DFT results

A vacancy–N defect pair (V_{O}–N_{O}) in beta-Ga₂O₃ (#12) (charge +1, on the Ga site with 4 O at 1.84 to 1.87 Å, the O site with 4 Ga at 1.87 to 2.08 Å and the O site with 4 Ga at 1.87 to 2.08 Å, atom: Ga with 4 O at 1.87 to 2.17 Å and 1 N at 1.94 Å, 1.9 Å from the defect) was studied in PBEsol ΔSCF on r2SCAN geometries (remark: such values missed their lab check, which had only other elements), where its Ga 2p BE shift referenced to the same crystallographic site in the pristine host equals 0.23 eV and its Ga 2p BE shift referenced to the mean over Ga sites in the pristine host equals 0.16 eV. Within r2SCAN ΔSCF, a Ga atom (neighbours O at 1.96, 1.97, 2.00 and 2.01 Å; H at 1.58 Å; nearest metal Zn at 2.93 Å; 1.58 Å from the defect) at interstitial H (charge -1; as H on metal; nearest metals Ga at 1.6 Å, In at 2.7 Å, Ga at 2.7 Å, Ga at 2.9 Å and Zn at 2.9 Å) in low-density non-crystalline InGaZnO₄ (mass density 5.24 g/cm³) (remark: not checked against measurements; a learned potential made the glass; usually not the lowest form at this charge; without the cell's charged background, about 0.2 eV higher per unit of positive charge) is found to have a core-electron binding energy shift ΔCEBE of Ga 2p from the Ga mean in the defect-free film of -0.09 eV. Within LAK ΔSCF on r2SCAN geometries, a Ga atom (neighbours O at 1.83, 1.83, 1.83 and 1.89 Å; nearest metal Zn at 2.82 Å; 3.97 Å from the defect) at interstitial H (charge +1; as a hydroxyl; nearest metals Zn at 2.2 Å, Zn at 2.4 Å, Ga at 2.4 Å, Zn at 2.5 Å and Zn at 2.5 Å) in amorphous In-Ga-Zn oxide (In:Ga:Zn = 1:3:2) (remark: not checked against measurements; a learned potential made the glass; without the cell's charged background, about 0.2 eV higher per unit of positive charge) is found to have a core-electron binding energy shift ΔCEBE of Ga 2p from the Ga mean in the defect-free film of 0.11 eV.